{"compound": "MnCo2Ga3", "space_group": "P4/mmm", "method": "rSCAN", "net moment [μB/atom]": 0.4}
{"compound": "AgMnTiSe4", "space_group": "Imma", "method": "DFT (PBEsol)", "net moment [μB/atom]": 0.0}
{"compound": "Pb4MnSe2Te3", "space_group": "I4mm", "method": "PBEsol+U", "remark": "not the ground state", "net moment [μB/atom]": 0.5}
{"compound": "Rh4NiCu", "space_group": "P3m1", "method": "DFT (PBEsol)", "net moment [μB/atom]": 0.2}
{"compound": "Fe", "space_group": "Fm-3m", "system": "+3.6% [001]/[110] shear strain", "experiment": "unstrained Fe (Im-3m): saturation moment per atom = 2.221 μB (0 K)", "method": "DFT-LDA", "net moment [μB/atom]": 0.0}
{"compound": "FeRh2S4", "space_group": "P-1", "system": "-1% uniaxial strain along [001]", "method": "HISS", "net moment [μB/atom]": 0.0}
{"compound": "BaMoSe3", "space_group": "P63/mmc", "system": "at 4 GPa", "method": "r2SCAN meta-GGA", "net moment [μB/atom]": 0.3}
{"compound": "Li4FeN2", "space_group": "Immm", "method": "DFT-LDA", "remark": "doubtful: this method may have relaxed the cell to another structure than the given one", "net moment [μB/atom]": 0.0}